{"formula": "ZrSnSe₂S₂", "sg": "P3m1, trigonal", "case": "superlattice, 4/4 stacking", "xc": "PBE+D3(BJ)", "calculated band gap Eg [eV]": 0.2}
{"formula": "Au₂Pd₃", "sg": "Immm, orthorhombic", "xc": "PBE", "calculated band gap Eg [eV]": 0.0}
{"formula": "HfTiO₄ (hafnium titanate)", "sg": "Pmma, orthorhombic", "case": "superlattice, 2/2 stacking", "experiment": "HfTiO4 (orthorhombic, Pbcn): optical gap 3.42 eV (film, annealed, indirect allowed transition, XPS Hf:Ti 0.38:0.62, optical absorption)", "xc": "PBE", "calculated band gap Eg [eV]": 2.0}
{"formula": "GaSe (gallium monoselenide)", "case": "two-dimensional crystal, double layer, interlayer rotation 180°, Se–Se eclipsed across the interface", "xc": "revPBE+D3(BJ)", "calculated band gap Eg [eV]": 1.8}